DFT results

Compound & Symmetry & Case & lab value & Functional & Remark & low-frequency dielectric constant \\
\hline
PbSi4C5 & I-4 & - & - & DFT-PBEsol & - & 12.7 \\
NaSr$_2$CsCl$_6$ & R3 & - & - & DFT-r2SCAN & - & 7.1 \\
MgPdO$_3$ & P6$_3$22 & - & - & DFT-PBEsol & - & 12.4 \\
Al$_3$BP$_3$As & Pmm2 & - & - & DFT-r2SCAN & doubtful & 10.3 \\
YTlSe2 & P63/mmc & +2% biaxial strain in the (0001) plane & - & DFT-PBEsol & - & 22.1 \\
SrAg$_2$Se$_2$ & I4/mmm & - & - & DFT-PBEsol & doubtful & 30.0 \\
Mg$_3$Zn$_3$S$_5$Se & P3m1 & - & - & DFT-PBEsol & - & 8.1 \\
K$_2$Na$_2$SSe & P4mm & - & - & DFT-PBEsol & - & 9.1 \\
Sr$_3$Ti$_2$ZrO$_9$ & P$\bar{3}$m1 & (0001)-plane biaxial strain: -2.4% & - & DFT-r2SCAN & - & 162.4 \\
ordered Mg$_{0.6}$Zn$_{0.4}$Se & I$\bar{4}$m2 & uniaxial [110] strain of +2% & - & DFT-PBEsol & - & 8.5 \\
Cd$_2$MgZnS$_2$Se$_2$ & Pm & - & - & r2SCAN+D3(BJ) & - & 8.4 \\
tetragonal AlScCu$_{2}$Se$_{4}$ & I-42m & biaxial ε$_{∥}$ = +1%, (001) plane & - & DFT-PBEsol & doubtful & 11.4 \\
Mg$_2$CdZnTe$_4$ & P$\bar{4}$m2 & (110) in-plane biaxial strain of +3%, no out-of-plane cell relaxation & - & DFT-PBEsol & doubtful & 10.5 \\
Ba$_2$SrWO$_6$ & C2/m & - & - & DFT-r2SCAN & - & 24.8 \\
lithium niobite (LiNbO$_2$) & R3m & - & - & DFT-PBEsol & - & 14.6 \\
zinc-blende ZnSe & F-43m & at 0.5 GPa & ZnSe (sphalerite, F-43m): static permittivity = 9.12 (single crystal, clamped (constant strain)) & DFT-r2SCAN & - & 9.4 \\
Mg3ZnS2SeTe & Pm & - & - & DFT-PBEsol & - & 8.2 \\
RbCdIrBr$_5$Cl & P1 & - & - & DFT-PBEsol & - & 6.4 \\
LuSbO$_3$ & R3m & - & - & DFT-r2SCAN & - & 8.3 \\
SrZnC$_2$O$_6$ & R$\bar{3}$ & (10$\bar{1}$0) in-plane biaxial strain of +1.5%, no out-of-plane cell relaxation & - & DFT-r2SCAN & - & 11.3 \\
Na$_2$SrPbI$_6$ & R3 & - & - & DFT-r2SCAN & - & 9.1 \\
Al$_2$SnTe & I$\bar{4}$2d & - & - & DFT-PBEsol & doubtful & 15.8 \\
CaZrSi2O7 & C2 & - & - & DFT-PBEsol & - & 11.7 \\
Ca2CN2Cl2 & C2/m & - & - & DFT-PBEsol & - & 8.1 \\